Relaxed structures from a DFT study of these cases:
- a Si dangling bond (backed by three Si) with added O near the interface of HfSiO4 on Si(001)
- a Si dangling bond (backed by three Si) near the interface of HfSiO4 on Si(001)

They can include metastable forms and reference structures, such as a clean host or a free molecule. Learned potentials proposed many of the starting structures, and made any amorphous part.

A periodic cell (H3Hf19O89Si123, net moment 1 μB), relaxed in r2SCAN:
234
Lattice="10.8885 0 0 0 10.8885 0 -1.2979 0.0441 32.6726" pbc="T T T"
O 1.156 3.943 0.044
O 9.199 1.434 0.087
O 3.59 6.811 0.1
Si 0.237 5.262 0.401
Si 5.522 10.271 0.411
Si 8.066 2.534 0.533
Si 4.725 5.684 0.535
Si 7.288 8.599 0.499
Si 10.31 0.352 0.626
Si 2.213 2.878 0.733
Si 2.547 7.942 0.715
Si 6.422 1.271 1.684
Si 9.288 4.202 1.673
Si 9.107 9.528 1.739
Si 6.383 6.85 1.794
Si 3.8 9.542 1.873
Si 0.968 1.412 2.029
Si 3.722 4.123 1.984
Si 1.072 6.741 2.033
Si 5.141 2.67 3.14
Si 7.844 5.481 3.062
Si 7.796 0.009 3.173
Si 10.488 8.18 3.152
Si 2.398 10.888 3.219
Si 10.511 2.859 3.257
Si 5.077 8.149 3.277
Si 2.408 5.435 3.416
Si 9.159 1.402 4.535
Si 6.515 4.079 4.472
Si 9.147 6.818 4.525
Si 1.007 9.516 4.532
Si 3.756 1.373 4.561
Si 6.463 9.539 4.579
Si 0.996 4.094 4.688
Si 3.769 6.824 4.688
Si 5.1 0.013 5.94
Si 10.55 0.028 5.884
Si 7.824 2.746 5.92
Si 5.17 5.421 5.926
Si 7.82 8.17 5.932
Si 2.392 2.706 5.965
Si 10.506 5.493 5.955
Si 2.359 8.196 5.964
Si 1.022 1.344 7.305
Si 6.469 1.381 7.279
Si 3.775 4.086 7.28
Si 9.179 4.098 7.307
Si 1.003 6.829 7.304
Si 6.487 6.797 7.315
Si 3.739 9.549 7.315
Si 9.203 9.546 7.256
Si 2.397 5.459 8.627
Si 7.835 10.894 8.627
Si -0.333 2.73 8.664
Si 5.124 2.738 8.656
Si 7.839 5.448 8.702
Si -0.341 8.199 8.656
Si 5.105 8.169 8.671
Si 2.383 10.897 8.697
Si 3.777 1.385 10.013
Si 9.174 1.358 10.005
Si 1.062 4.098 9.999
Si 6.465 4.081 10.049
Si 3.732 6.806 10.024
Si 9.209 6.836 10.025
Si 1.025 9.515 10.041
Si 6.495 9.535 10.013
Si 5.138 0.023 11.375
Si 7.811 2.689 11.407
Si 2.45 2.771 11.38
Si -0.293 5.474 11.359
Si 5.099 5.46 11.401
Si 2.384 8.156 11.423
Si 7.842 8.175 11.411
Si -0.356 10.884 11.368
Si 1.067 1.363 12.622
Si 9.21 4.101 12.648
Si 3.794 9.541 12.713
Si 6.447 1.343 12.827
Si 3.793 4.11 12.817
Si 1.037 6.785 12.807
Si 6.454 6.818 12.757
Si 9.194 9.54 12.779
Si -0.267 2.745 13.938
Si 2.405 0.03 14.014
Si 7.821 5.383 14.046
Si -0.353 8.156 14.15
Si 5.132 8.23 14.149
Si 5.123 2.738 14.239
Si 2.438 5.465 14.208
Si 7.809 10.849 14.193
Si 9.271 1.426 15.28
Si 1.034 4.019 15.416
Si 9.06 6.809 15.416
Si 1.114 9.535 15.389
Si 3.645 1.376 15.499
Si 6.576 4.059 15.583
Si 3.82 6.862 15.56
Si 6.502 9.482 15.672
Si -0.182 0.158 16.588
Si -0.515 5.298 16.593
Si 5.593 5.863 16.724
Si 8.343 2.941 16.82
Si 2.703 8.53 16.845
Si 4.88 10.784 16.825
Si 1.976 2.414 16.905
Si 7.307 7.528 16.899
O 9.341 4.192 17.231
O 0.86 1.239 17.3
O 3.834 9.633 17.464
H 9.937 10.317 17.624
O 0.307 6.188 17.657
O 5.348 0.792 18.116
O 8.223 2.017 18.119
H 5.218 5.5 18.113
O 2.025 8.231 18.288
O 2.336 2.922 18.387
O 7.642 7.528 18.492
Hf 0.589 7.154 19.328
O 3.153 0.618 19.634
Si 4.785 0.983 19.622
O 9.93 8.558 19.782
O -0.28 0.42 19.863
Hf 8.861 1.686 19.999
O 9.823 5.859 19.996
O 4.149 7.719 20.047
Hf 1.528 2.078 20.07
Hf 3.209 9.422 20.061
O 5.088 2.436 20.23
O -0.099 3.242 20.162
O 7.513 0.364 20.316
O 4.357 5.039 20.282
O 1.962 6.214 20.292
Hf 8.258 7.271 20.38
O 1.28 9.161 20.426
O 8.343 3.608 20.461
O 5.205 10.528 20.501
Si -0.215 9.816 20.559
Si 9.728 4.372 20.733
Si 3.525 6.366 20.74
Si 4.269 3.611 21.044
O 2.72 3.177 21.123
O 7.601 8.964 21.281
Si 6.631 10.337 21.476
O 7.094 6.181 21.619
O 1.407 0.928 21.935
O 9.358 1.623 22.111
O 3.201 9.785 22.127
O -0.621 9.885 22.113
O 9.998 4.725 22.3
O 3.591 6.619 22.309
O 9.329 7.346 22.326
O 4.942 3.862 22.521
O 5.748 9.223 22.637
O 6.934 0.547 22.672
Si 2.69 0.321 22.799
O 3.839 1.4 22.945
Si 8.055 1.631 23.138
Si 9.707 6.037 23.223
Hf 7.376 7.976 23.216
Hf 6.61 5 23.313
Hf -0.159 0.345 23.397
O 7.392 3.079 23.37
Hf 4.167 8.166 23.426
O 5.77 6.904 23.852
O 8.29 5.903 24.042
O 2.064 8.066 24.004
O 1.883 0.051 24.187
O 0.084 6.202 24.189
Hf 4.62 2.681 24.27
O 8.934 0.964 24.367
O 7.908 9.138 24.63
Si 1.382 6.87 24.87
O 5.644 1.222 25.029
O -0.205 10.01 25.027
O 5.722 4.342 25.126
O 2.541 5.753 25.145
O 3.969 9.137 25.238
O 3.143 3.234 25.461
Hf 1.883 9.425 25.825
Hf 8.876 10.291 25.847
O 1.043 7.679 26.232
Si 2.688 4.58 26.252
Si 5.91 0.988 26.595
Si 4.689 8.959 26.773
O 7.503 0.759 26.899
O -0.999 1.18 26.907
O 5.549 7.681 26.934
O 1.238 4.473 26.983
O 5.269 10.492 27.051
O 5.592 2.456 27.241
Hf 5.782 4.388 27.163
O 1.277 10.639 27.306
O 3.778 4.91 27.463
O 8.886 9.145 27.453
O 3.234 9.092 27.573
O 7.662 4.773 27.733
Si 0.263 0.832 27.8
O 1.174 2.117 28.286
Hf 8.458 1.212 28.639
O 9.635 3.306 28.848
Hf 0.668 4.199 28.781
O 3.611 1.004 28.941
Si 8.715 4.699 28.959
O -0.869 5.722 29.023
Si 8.445 8.984 28.991
O -0.544 0.427 29.181
O 7.378 7.814 29.336
O 5.382 4.122 29.42
Si 2.355 1.812 29.464
Hf 3.338 9.955 29.536
O 7.915 10.424 29.506
O 5.16 9.299 29.574
O 7.177 2.237 29.659
O 1.653 5.815 29.692
O 2.412 3.393 29.847
O -1.044 8.639 29.831
Hf 3.704 5.233 29.861
O 4.876 6.772 29.857
O 1.614 8.83 29.904
Si 5.927 7.988 30.065
Si 6.606 3.561 30.346
O 7.83 4.658 30.333
Hf 0.211 7.125 30.369
O 1.659 0.728 30.463
Hf 0.252 10.179 30.697
O 3.673 10.302 31.577
O -0.914 6.163 31.703
O 6.301 8.106 31.663
O 3.821 5.041 31.802
O 6.134 3.259 31.859
O -0.987 10.863 32.033
O 0.437 8.492 32.063
H 1.647 2.222 32.328

A periodic cell (H3Hf19O89Si123, charge -1), relaxed in HSE06:
234
Lattice="10.8885 0 0 0 10.8885 0 -1.2979 0.0441 32.6726" pbc="T T T"
O 9.206 1.428 0.116
O 1.153 3.939 0.087
O 3.591 6.806 0.136
Si 0.236 5.258 0.437
Si 5.524 10.272 0.431
Si 7.286 8.601 0.523
Si 8.072 2.528 0.552
Si 4.725 5.683 0.573
Si 10.31 0.344 0.658
Si 2.548 7.937 0.741
Si 2.212 2.878 0.771
Si 6.427 1.267 1.705
Si 9.289 4.197 1.698
Si 6.386 6.851 1.82
Si 9.103 9.527 1.77
Si 3.804 9.539 1.894
Si 3.724 4.121 2.017
Si 0.968 1.405 2.058
Si 1.071 6.742 2.059
Si 7.847 5.48 3.084
Si 7.795 0.008 3.197
Si 5.146 2.666 3.162
Si 10.486 8.179 3.176
Si 2.404 10.884 3.241
Si 10.513 2.855 3.278
Si 5.079 8.149 3.298
Si 2.41 5.436 3.441
Si 6.517 4.077 4.493
Si 9.148 6.816 4.549
Si 3.76 1.37 4.583
Si 9.161 1.401 4.558
Si 1.011 9.514 4.553
Si 6.462 9.539 4.602
Si 0.997 4.093 4.708
Si 3.771 6.826 4.71
Si 10.555 0.028 5.896
Si 7.827 2.745 5.934
Si 5.172 5.42 5.937
Si 7.822 8.169 5.946
Si 5.102 0.011 5.956
Si 2.395 2.705 5.977
Si 10.509 5.491 5.969
Si 2.362 8.195 5.98
Si 1.024 1.344 7.32
Si 6.471 1.382 7.294
Si 3.776 4.087 7.292
Si 9.181 4.098 7.323
Si 1.004 6.829 7.318
Si 6.488 6.796 7.33
Si 9.206 9.546 7.268
Si 3.739 9.55 7.333
Si 2.4 5.459 8.63
Si 7.839 10.894 8.628
Si -0.33 2.731 8.668
Si 5.127 2.74 8.659
Si 7.841 5.447 8.706
Si -0.338 8.2 8.659
Si 5.107 8.168 8.675
Si 2.384 10.898 8.703
Si 3.779 1.39 10.018
Si 9.175 1.36 10.01
Si 1.065 4.098 10.005
Si 3.732 6.805 10.029
Si 9.211 6.838 10.03
Si 1.024 9.517 10.048
Si 6.499 9.536 10.017
Si 6.466 4.083 10.055
Si -0.29 5.475 11.349
Si 5.143 0.026 11.363
Si 7.811 2.69 11.401
Si 2.455 2.772 11.373
Si 5.101 5.462 11.394
Si 2.384 8.156 11.416
Si 7.847 8.177 11.404
Si -0.354 10.888 11.362
Si 1.069 1.368 12.619
Si 9.213 4.102 12.642
Si 3.798 9.546 12.702
Si 6.448 1.343 12.824
Si 3.796 4.112 12.814
Si 1.036 6.785 12.801
Si 6.459 6.817 12.751
Si 9.196 9.546 12.778
Si -0.264 2.748 13.914
Si 2.414 0.032 13.989
Si 7.822 5.385 14.024
Si -0.351 8.158 14.132
Si 5.139 8.235 14.123
Si 5.125 2.739 14.223
Si 2.439 5.466 14.19
Si 7.809 10.85 14.182
Si 9.273 1.435 15.266
Si 1.03 4.023 15.404
Si 9.062 6.809 15.402
Si 1.125 9.537 15.367
Si 3.647 1.373 15.488
Si 3.829 6.869 15.532
Si 6.583 4.06 15.566
Si 6.497 9.48 15.664
Si -0.17 0.164 16.549
Si -0.519 5.298 16.56
Si 5.604 5.873 16.687
Si 8.343 2.949 16.794
Si 2.715 8.53 16.815
Si 4.878 10.781 16.807
Si 1.978 2.414 16.868
Si 7.312 7.533 16.871
O 9.337 4.198 17.208
O 0.868 1.237 17.275
O 3.831 9.636 17.474
O 0.293 6.179 17.647
H 9.953 10.323 17.588
O 5.345 0.791 18.103
O 8.223 2.043 18.11
H 5.219 5.513 18.074
O 2.047 8.214 18.264
O 2.323 2.918 18.36
O 7.649 7.526 18.471
Hf 0.598 7.151 19.293
O 3.162 0.629 19.63
Si 4.792 0.986 19.606
O -0.295 0.423 19.843
O 9.941 8.552 19.767
Hf 8.854 1.698 19.977
Hf 1.534 2.086 20.035
O 9.828 5.862 19.995
O 4.151 7.72 20.049
Hf 3.214 9.42 19.992
O 5.091 2.439 20.217
O -0.1 3.241 20.16
O 7.51 0.376 20.31
O 4.359 5.046 20.281
O 1.966 6.224 20.281
Hf 8.264 7.276 20.351
O 1.288 9.185 20.373
O 8.351 3.616 20.467
Si -0.208 9.821 20.529
O 5.21 10.531 20.483
Si 9.736 4.377 20.728
Si 3.522 6.372 20.733
Si 4.269 3.612 21.027
O 2.725 3.176 21.1
O 7.599 8.965 21.261
Si 6.633 10.34 21.456
O 7.106 6.191 21.616
O 1.402 0.933 21.914
O 9.355 1.616 22.108
O 3.198 9.786 22.094
O -0.602 9.881 22.083
O -0.879 4.733 22.292
O 3.588 6.627 22.301
O 9.324 7.349 22.319
O 4.942 3.856 22.508
O 5.753 9.226 22.622
O 6.938 0.539 22.663
Si 2.68 0.313 22.767
O 3.82 1.396 22.952
Si 8.053 1.626 23.129
Si 9.704 6.042 23.21
Hf 7.375 7.977 23.192
Hf 6.614 5.002 23.295
Hf -0.164 0.343 23.369
O 7.387 3.071 23.358
Hf 4.163 8.179 23.405
O 5.769 6.905 23.825
O 8.291 5.895 24.029
O 2.068 8.056 24.004
O 1.867 0.037 24.15
O 0.076 6.208 24.18
Hf 4.615 2.682 24.254
O 8.93 0.956 24.358
O 7.926 9.116 24.624
Si 1.372 6.87 24.868
O 5.645 1.237 25.027
O -0.211 10.021 25.015
O 5.729 4.337 25.118
O 2.519 5.747 25.155
O 3.951 9.153 25.226
O 3.149 3.242 25.453
Hf 1.868 9.433 25.805
Hf 8.873 10.28 25.837
O 1.026 7.688 26.217
Si 2.691 4.577 26.257
Si 5.908 0.991 26.587
Si 4.661 8.984 26.764
O 7.493 0.735 26.9
O -1.014 1.181 26.924
O 5.533 7.72 26.915
O 1.254 4.457 27.004
O 5.234 10.517 27.044
O 5.603 2.453 27.243
Hf 5.785 4.379 27.155
O 1.268 10.666 27.271
O 3.792 4.906 27.453
O 8.886 9.151 27.464
O 3.215 9.112 27.568
O 7.662 4.771 27.739
Si 0.255 0.832 27.806
O 1.158 2.113 28.314
Hf 8.454 1.198 28.639
O 9.633 3.301 28.849
Hf 0.665 4.197 28.795
O 3.587 1.001 28.974
Si 8.711 4.686 28.964
O -0.871 5.706 29.041
Si 8.446 8.98 28.999
O -0.546 0.409 29.181
O 5.378 4.113 29.435
O 7.373 7.818 29.351
Si 2.333 1.806 29.494
O 7.919 10.417 29.516
O 5.147 9.279 29.586
Hf 3.335 9.952 29.563
O 7.181 2.234 29.654
O 1.65 5.807 29.714
O -1.049 8.625 29.845
O 2.401 3.389 29.863
Hf 3.709 5.223 29.9
O 4.887 6.757 29.883
O 1.607 8.842 29.919
Si 5.926 7.982 30.09
O 7.827 4.647 30.333
Si 6.608 3.548 30.352
Hf 0.203 7.114 30.4
O 1.635 0.731 30.493
Hf 0.236 10.172 30.719
O 3.68 10.311 31.594
O -0.907 6.148 31.731
O 6.298 8.113 31.684
O 3.817 5.046 31.832
O 6.15 3.241 31.865
O 0.446 8.478 32.075
O -0.995 10.844 32.062
H 1.641 2.232 32.358

A periodic cell (H3Hf19O89Si123, charge +1), relaxed in HSE06:
234
Lattice="10.8885 0 0 0 10.8885 0 -1.2979 0.0441 32.6726" pbc="T T T"
O 3.595 6.856 0.104
O 9.21 1.387 0.191
O 9.369 6.678 0.239
O 0.811 4.034 0.309
Si 10.794 5.491 0.438
Si 4.767 5.737 0.392
Si 8.131 2.534 0.628
Si 5.181 10.658 0.59
Si 10.389 0.368 0.668
Si 2.016 3.033 0.7
Si 2.471 7.896 0.721
Si 8.375 7.677 0.939
Si 6.487 1.342 1.811
Si 3.736 4.143 1.839
Si 9.283 4.171 1.832
Si 6.402 6.771 1.793
Si 3.664 9.515 1.926
Si 9.294 9.581 1.917
Si 1.007 1.444 2.066
Si 1.024 6.737 2.077
Si 5.091 2.722 3.159
Si 7.819 5.422 3.178
Si 5.148 8.194 3.232
Si 7.81 10.859 3.247
Si 2.379 0.032 3.304
Si 10.525 2.825 3.332
Si 10.59 8.188 3.327
Si 2.447 5.426 3.354
Si 3.764 1.397 4.605
Si 9.178 1.39 4.599
Si 6.465 4.072 4.558
Si 3.793 6.835 4.634
Si 9.151 6.813 4.587
Si 6.472 9.533 4.634
Si 1.045 4.099 4.688
Si 1.05 9.555 4.67
Si 5.114 0.03 5.965
Si 10.55 0.041 5.969
Si 2.4 2.725 6.001
Si 7.827 2.741 5.954
Si 5.149 5.454 5.955
Si 10.546 5.485 5.967
Si 2.425 8.192 5.992
Si 7.83 8.165 5.98
Si 6.478 1.388 7.317
Si 3.771 4.111 7.313
Si 9.199 4.105 7.322
Si 1.029 6.837 7.316
Si 9.204 9.547 7.308
Si 1.031 1.372 7.353
Si 6.486 6.805 7.352
Si 3.768 9.563 7.351
Si 2.397 0.021 8.712
Si 7.842 0.017 8.655
Si -0.327 2.751 8.692
Si 5.134 2.76 8.664
Si 2.4 5.474 8.651
Si 7.856 5.454 8.707
Si -0.318 8.202 8.665
Si 5.124 8.186 8.7
Si 3.788 1.408 10.023
Si 9.18 1.376 10.025
Si 1.065 4.12 10.024
Si 3.737 6.824 10.041
Si 9.222 6.848 10.033
Si 6.508 9.552 10.042
Si 6.477 4.096 10.059
Si 1.032 9.531 10.053
Si 5.15 0.047 11.373
Si 7.815 2.707 11.41
Si 2.461 2.789 11.374
Si -0.288 5.496 11.364
Si 5.112 5.479 11.394
Si 2.389 8.175 11.422
Si 7.862 8.191 11.41
Si -0.348 10.9 11.366
Si 1.073 1.386 12.614
Si 9.213 4.123 12.647
Si 6.468 6.837 12.749
Si 3.801 9.566 12.702
Si 6.456 1.362 12.832
Si 3.801 4.13 12.81
Si 1.038 6.813 12.809
Si 9.203 9.563 12.786
Si -0.26 2.767 13.904
Si 2.417 0.053 13.981
Si 7.827 5.411 14.025
Si -0.348 8.183 14.144
Si 5.145 8.256 14.116
Si 5.128 2.759 14.219
Si 2.444 5.488 14.181
Si 7.817 10.869 14.189
Si 9.284 1.459 15.265
Si 1.027 4.05 15.386
Si 9.063 6.833 15.41
Si 1.127 9.574 15.369
Si 3.646 1.393 15.476
Si 3.836 6.887 15.519
Si 6.579 4.088 15.551
Si 6.493 9.5 15.661
Si -0.152 0.207 16.563
Si -0.519 5.315 16.558
Si 5.602 5.89 16.683
Si 1.987 2.455 16.841
Si 8.333 2.982 16.765
Si 2.715 8.545 16.79
Si 4.873 10.803 16.798
Si 7.3 7.555 16.864
O 9.339 4.213 17.206
O 0.882 1.283 17.31
O 3.818 9.661 17.491
H 9.966 10.353 17.589
O 0.297 6.184 17.655
O 5.338 0.823 18.085
O 8.179 2.07 18.076
H 5.219 5.526 18.068
O 2.05 8.223 18.246
O 2.346 2.994 18.321
O 7.617 7.554 18.472
Hf 0.577 7.182 19.283
O 3.144 0.671 19.599
Si 4.775 1.023 19.582
O 9.904 8.581 19.741
O -0.343 0.479 19.8
Hf 8.813 1.753 19.926
Hf 1.514 2.139 19.949
Hf 3.183 9.442 19.862
O 9.8 5.91 19.992
O 4.149 7.763 20.014
O -0.132 3.283 20.127
O 5.081 2.475 20.193
O 4.334 5.082 20.219
O 7.49 0.417 20.287
O 1.95 6.294 20.306
Hf 8.235 7.32 20.334
O 1.256 9.252 20.297
O 8.312 3.667 20.428
Si -0.243 9.871 20.461
O 5.188 10.565 20.457
Si 9.702 4.413 20.699
Si 3.525 6.415 20.69
Si 4.242 3.654 20.97
O 2.704 3.204 21.053
O 7.577 9.01 21.253
Si 6.608 10.386 21.418
O 7.044 6.27 21.645
O 1.381 0.987 21.843
O 3.159 9.782 22.027
O -0.636 9.941 22.022
O 9.308 1.689 22.089
O 9.946 4.753 22.272
O 3.662 6.645 22.264
O 9.291 7.385 22.333
O 4.905 3.91 22.461
O 6.907 0.577 22.638
O 5.722 9.266 22.605
Si 2.659 0.324 22.662
O 3.833 1.362 22.91
Si 7.998 1.684 23.108
Si 9.657 6.055 23.199
Hf 7.343 8.027 23.171
Hf -0.205 0.44 23.25
O 7.291 3.113 23.346
Hf 6.552 5.074 23.295
Hf 4.134 8.214 23.343
O 5.738 6.989 23.894
O 1.823 0.033 24.034
O 8.247 5.918 24.03
O 2.063 7.977 23.97
Hf 4.647 2.68 24.148
O 0.043 6.177 24.163
O 8.899 1.019 24.331
O 7.841 9.146 24.653
Si 1.349 6.8 24.855
O -0.255 10.035 24.886
O 5.759 1.329 24.997
O 5.663 4.412 25.142
O 2.452 5.659 25.197
O 3.1 3.124 25.292
O 3.88 9.158 25.271
Hf 1.649 9.449 25.586
Hf 8.85 10.335 25.771
Si 2.593 4.377 26.177
O 0.977 7.682 26.161
Si 5.944 1.12 26.563
Si 4.514 9.298 26.768
O 7.465 0.663 26.936
O -0.993 1.146 26.945
O 1.148 4.202 26.909
O 5.019 10.798 27.028
O 5.7 8.257 27.14
O 1.28 10.608 27.147
Hf 5.783 4.445 27.171
O 5.685 2.522 27.282
O 3.653 4.618 27.417
O 9.029 9.186 27.375
O 7.7 4.701 27.712
Si 0.286 0.735 27.792
O 3.28 9.087 27.766
O 1.223 1.946 28.408
O 5.242 6.162 28.624
Hf 8.48 1.081 28.669
Si 5.868 7.666 28.666
Hf 0.676 4.047 28.75
O 9.639 3.175 28.86
Si 8.727 4.575 28.95
Si 8.55 8.882 28.877
O -0.836 5.573 29.006
O 7.463 7.672 28.988
O -0.501 0.264 29.159
O 3.628 0.782 29.197
O 5.335 3.822 29.54
O 7.933 10.252 29.469
Si 2.375 1.647 29.62
O 1.698 5.678 29.575
Hf 3.741 5.023 29.651
O 5.039 8.524 29.748
Hf 3.449 9.703 29.728
O 7.249 2.062 29.781
O -0.997 8.496 29.771
O 2.484 3.269 29.878
O 1.704 8.764 30.023
O 7.818 4.535 30.303
Hf 0.255 6.983 30.342
Si 6.634 3.398 30.406
O 1.638 0.65 30.683
Hf 0.229 10.081 30.744
O 3.95 5.386 31.567
O -0.749 6.05 31.659
O 4 10.232 31.775
O 6.187 3.209 31.945
O -1.018 10.826 32.028
H 1.281 2.468 32.148
O 0.374 8.437 32.066

A periodic cell (H3Hf19O89Si123, net moment 1 μB), relaxed in HSE06:
234
Lattice="10.8885 0 0 0 10.8885 0 -1.2979 0.0441 32.6726" pbc="T T T"
O 1.194 3.919 0.116
O 3.593 6.805 0.106
O 9.278 1.43 0.163
Si 4.822 5.761 0.446
Si 0.25 5.217 0.468
Si 5.577 10.261 0.47
Si 8.13 2.497 0.627
Si 7.577 8.528 0.595
Si 10.38 0.351 0.714
Si 2.536 7.908 0.724
Si 2.281 2.875 0.777
Si 9.328 4.185 1.744
Si 6.523 1.229 1.778
Si 6.418 6.866 1.824
Si 3.852 4.142 1.919
Si 3.82 9.498 1.879
Si 9.222 9.588 1.916
Si 1.049 1.417 2.082
Si 1.098 6.72 2.074
Si 7.887 5.492 3.099
Si 5.199 2.672 3.157
Si 10.57 8.172 3.246
Si 7.869 0.015 3.301
Si 10.577 2.852 3.307
Si 5.121 8.151 3.306
Si 2.47 10.883 3.255
Si 2.511 5.425 3.393
Si 6.571 4.079 4.505
Si 3.818 1.379 4.589
Si 9.23 1.425 4.617
Si 9.194 6.816 4.576
Si 1.091 9.517 4.592
Si 6.503 9.531 4.636
Si 1.085 4.104 4.696
Si 3.82 6.821 4.714
Si 10.619 0.03 5.925
Si 5.221 5.42 5.946
Si 5.153 0.022 5.973
Si 2.449 2.707 5.986
Si 7.883 2.767 5.965
Si 10.58 5.489 5.968
Si 2.429 8.192 6.005
Si 7.867 8.164 5.973
Si 1.081 1.353 7.34
Si 6.522 1.392 7.31
Si 3.826 4.09 7.302
Si 9.245 4.113 7.34
Si 1.054 6.834 7.331
Si 6.534 6.793 7.35
Si 9.255 9.55 7.284
Si 3.796 9.557 7.352
Si 7.888 0.013 8.64
Si 2.446 5.462 8.639
Si 2.436 0.014 8.72
Si -0.28 2.736 8.684
Si 5.174 2.746 8.671
Si 7.896 5.454 8.722
Si -0.291 8.203 8.671
Si 5.158 8.172 8.691
Si 3.827 1.398 10.031
Si 9.219 1.368 10.023
Si 1.11 4.108 10.016
Si 3.774 6.813 10.039
Si 9.256 6.849 10.045
Si 6.547 9.544 10.028
Si 6.513 4.09 10.065
Si 1.066 9.525 10.058
Si 5.188 0.032 11.373
Si 7.852 2.696 11.412
Si 2.497 2.779 11.38
Si -0.248 5.484 11.359
Si 5.143 5.469 11.4
Si 2.424 8.163 11.424
Si 7.89 8.187 11.416
Si -0.316 10.893 11.372
Si 1.106 1.378 12.621
Si 9.25 4.114 12.648
Si 3.836 9.555 12.706
Si 6.489 1.35 12.835
Si 3.834 4.12 12.818
Si 1.072 6.798 12.811
Si 6.496 6.83 12.755
Si 9.233 9.556 12.792
Si -0.23 2.756 13.914
Si 2.449 0.041 13.987
Si 7.856 5.399 14.026
Si -0.319 8.167 14.145
Si 5.172 8.245 14.127
Si 5.157 2.745 14.226
Si 2.473 5.474 14.191
Si 7.845 10.858 14.197
Si 9.311 1.447 15.271
Si 1.056 4.037 15.4
Si 9.087 6.822 15.413
Si 1.157 9.557 15.371
Si 3.672 1.382 15.489
Si 3.861 6.875 15.532
Si 6.61 4.074 15.556
Si 6.519 9.49 15.674
Si -0.13 0.185 16.563
Si -0.498 5.304 16.563
Si 5.63 5.877 16.689
Si 8.362 2.965 16.778
Si 2.738 8.531 16.806
Si 4.895 10.791 16.813
Si 2.006 2.437 16.862
Si 7.327 7.542 16.875
O 9.365 4.2 17.214
O 0.902 1.259 17.31
O 3.843 9.646 17.503
H 9.992 10.329 17.59
O 0.309 6.183 17.658
O 5.349 0.814 18.103
O 8.211 2.052 18.088
H 5.246 5.513 18.075
O 2.349 2.967 18.349
O 2.07 8.213 18.262
O 7.639 7.536 18.484
Hf 0.583 7.171 19.292
O 3.152 0.653 19.616
Si 4.783 1.007 19.6
O -0.326 0.455 19.821
O 9.915 8.566 19.762
Hf 8.83 1.729 19.95
Hf 3.194 9.427 19.889
Hf 1.522 2.114 19.987
O 9.813 5.892 20.004
O -0.116 3.267 20.15
O 4.148 7.743 20.063
O 5.085 2.458 20.215
O 4.34 5.061 20.247
O 7.496 0.402 20.3
O 1.95 6.262 20.3
O 1.268 9.225 20.318
O 8.328 3.647 20.437
Hf 8.241 7.298 20.357
Si -0.231 9.849 20.493
O 5.196 10.548 20.47
Si 9.714 4.396 20.716
Si 3.516 6.385 20.718
Si 4.249 3.633 21.001
O 2.709 3.189 21.081
O 7.59 8.994 21.263
Si 6.617 10.37 21.438
O 7.054 6.236 21.655
O 1.384 0.96 21.877
O 3.164 9.774 22.047
O 9.324 1.663 22.097
O -0.62 9.913 22.052
O 9.952 4.741 22.289
O 3.615 6.604 22.294
O 9.29 7.368 22.338
O 4.906 3.886 22.493
O 5.735 9.253 22.603
Si 2.658 0.306 22.708
O 6.916 0.571 22.653
O 3.817 1.368 22.922
Si 8.018 1.674 23.117
Si 9.657 6.045 23.212
Hf 7.345 8.011 23.19
Hf -0.19 0.4 23.305
Hf 6.557 5.045 23.325
Hf 4.129 8.204 23.329
O 7.339 3.114 23.362
O 5.735 6.97 23.884
O 8.25 5.911 24.048
O 2.083 7.995 24.026
O 1.837 10.908 24.088
Hf 4.56 2.696 24.198
O 0.043 6.193 24.167
O 8.908 1.004 24.343
O 7.852 9.134 24.661
Si 1.334 6.826 24.88
O -0.243 10.037 24.944
O 5.651 1.316 25.017
O 5.622 4.387 25.161
O 2.426 5.673 25.224
O 3.955 9.222 25.168
O 3.002 3.131 25.326
Hf 1.728 9.444 25.718
Hf 8.855 10.328 25.797
Si 2.52 4.397 26.213
O 0.944 7.691 26.188
Si 5.898 1.102 26.575
Si 4.507 9.274 26.695
O 7.435 0.688 26.905
O 1.068 4.273 26.939
O -1.07 1.186 26.961
O 5.601 8.144 27.056
O 5.061 10.729 27.079
Hf 5.706 4.428 27.212
O 1.178 10.642 27.206
O 5.62 2.5 27.298
O 3.585 4.614 27.448
O 8.987 9.21 27.42
O 3.129 9.137 27.516
O 7.621 4.713 27.739
Si 0.193 0.782 27.826
O 1.125 2.014 28.403
Si 5.785 7.655 28.622
Hf 8.395 1.096 28.672
O 5.175 6.145 28.66
Hf 0.594 4.093 28.782
O 9.568 3.213 28.884
O 7.375 7.689 28.928
Si 8.456 8.899 28.91
Si 8.641 4.598 28.985
O 3.539 0.85 29.073
O -0.929 5.608 29.061
O -0.598 0.317 29.195
O 4.869 8.591 29.541
O 7.835 10.278 29.465
Si 2.304 1.692 29.578
O 5.251 3.812 29.559
O 1.611 5.711 29.646
Hf 3.679 5.043 29.713
Hf 3.329 9.784 29.66
O 7.171 2.081 29.78
O -1.098 8.509 29.822
O 2.398 3.303 29.895
O 1.601 8.776 29.929
O 7.727 4.548 30.33
Si 6.554 3.402 30.43
Hf 0.156 7.006 30.392
O 1.585 0.645 30.598
Hf 0.176 10.089 30.736
O 3.954 5.36 31.61
O 3.855 10.245 31.599
O -0.921 6.07 31.734
O 6.665 8.162 31.82
O 6.135 3.179 31.968
O 0.407 8.409 32.057
O -0.995 10.791 32.093
H 1.672 2.209 32.352
